Simulation summary

| Crystal | Case | Functional | Remark | Result |
|---|---|---|---|---|
| otherwise H-covered Si(001)-2×1 | reaction SbH3(g) → SbH2* + H* (dissociative adsorption) at the two atoms of one dimer (bare Si and bare Si), 2.36 nm² cell | r²SCAN+rVV10 | not checked against measurements | E_ads before reaction (negative = bound) -0.76 eV; E(product) − E(separated reactants) -2.78 eV |
| surface-bound W(CH₃)₆ on silicon-terminated tetragonal WSi₂(112) | - | rev-vdW-DF2 | - | ΔZPE of adsorption 0 eV; q_Bader(ads) -0.08 e; adsorbate-induced work function change, one adsorbate per 1.24 nm² 0.03 eV; largest harmonic frequency of the adsorbed species 3048 cm^-1 |
| amorphous In-Ga-Zn oxide (In:Ga:Zn = 3:2:1) | O atom (neighbours Ga at 1.80 Å (which has 4 O), Zn at 1.95 Å (5 O), Ga at 2.10 Å (6 O); 2.88 Å from the defect) at interstitial H (charge -1; as H on metal; nearest metals In at 1.9 Å, In at 2.0 Å, Ga at 2.8 Å, Ga at 3.0 Å and In at 3.5 Å) | r2SCAN | not checked against measurements; a learned potential made the glass; the structure isn't a minimum in HSE06; usually not the lowest form at this charge; without the cell's charged background, about 0.2 eV higher per unit of positive charge; with the core hole its sign may differ | initial-state O 1s core-level shift (CLS) from the mean O binding energy in the defect-free film -0.06 eV; initial-state contribution to the O 1s binding energy shift, referenced to the same atom with no defect present 0.32 eV |
| rhombohedral Sb₂Te₃ | Na_Sb | DD-RSH-CAM + a hydrogenic model with r²SCAN's band mass | an unsure finite-size correction; spin-orbit coupling matters here, and is left out; this method missed its lab check | (0/-) acceptor level above the valence band 0.00 eV; (0/-) acceptor level below the conduction band 0.28 eV; (-/2-) double acceptor level above the valence band 0.00 eV; (-/2-) double acceptor level below the conduction band 0.28 eV |
| gas-phase dissociative electron attachment e⁻ + B(OiPr) → B⁻ + OiPr | - | CCSD(T)//ωB97X-D3(BJ) | not checked against measurements | thermochemical threshold at 0 K 6.04 eV |
| amorphous phase of In-Ga-Zn-O with 2:1:1 cation stoichiometry | In atom (with a share of the trapped electrons; neighbours O at 2.12, 2.15, 2.18 and 2.29 Å; nearest metal Ga at 2.66 Å; 1.68 Å from the defect) at an O vacancy holding one H (charge -1; as H on metal; the missing O was bonded to 3 In and 1 Zn; nearest metals Ga at 1.6 Å, In at 1.7 Å, In at 2.4 Å, Zn at 3.0 Å and In at 3.6 Å) | HSE06 ΔSCF on r²SCAN geometries | not checked against measurements; a learned potential made the glass; metals trap two of the electrons, and in HSE06 such forms are almost never as stable as charge +1; without the cell's charged background, about 0.2 eV higher per unit of positive charge | In 3d core-level shift (CLS) from the mean In binding energy in the pristine film -0.56 eV |
| first intermediate in the aqueous cleavage of the Ge-Ge bond of GeH2F-GeH3 (a cluster model of germanium) by HF2⁻ | 3 further explicit waters, etchant at 1 mol/L, associative path; at this point: adduct | B3LYP-D4/C-PCM | - | Ge–Ge distance to the leaving group 2.433 Å |
| AlMe2Cl adsorbed on amorphous HfO2 with 6.7 OH per nm² | associative (non-dissociative) adsorption at 0.84 nm⁻² | RPBE-D3//r²SCAN+rVV10 | not checked against measurements; one small patch, and a learned potential made the glass; counts from the monomer, though the vapour can be largely dimers | E_slab+ads − E_slab − E_ads,free -1.82 eV |
| gaseous BMe(OH2) | name: aqua(methyl)boron | ωB97M-V//ωB97X-D3(BJ) | - | r.m.s. radius of the orbital that loses an electron on vertical ionisation 1.5 Å |
| gas-phase dissociative electron attachment e⁻ + V(NEtMe)2 → V(NEtMe) + NEtMe⁻ | - | r²SCAN-D4//ωB97X-D3(BJ) | not checked against measurements | thermochemical threshold at 0 K 2.51 eV |
| the gas-phase dissociation SiMe → Si + CH3 | - | ωB97M-V//ωB97X-D3(BJ) | not checked against measurements | bond dissociation energy at 0 K 3.03 eV |
| hydroxylated monoclinic ZrO2(-111), with 4.5 bridging OH per nm² | bis(dimethylamino)dimethylsilane adsorbed, 1.33 nm² cell | HSE06-D3(BJ)//r²SCAN+rVV10 | not checked against measurements; includes a rearrangement of the surface | non-dissociative adsorption energy (negative if bound) -1.77 eV |